At the WC level, AlBInP3 (Cm, #8) shows a formation energy of -0.2 eV/atom.
At the RPA@PBEsol level, CuHfRh2 (P4/mmm, #123) (remark: doubtful: it includes the strain energy of another functional's geometry) shows a formation energy of -0.7 eV/atom.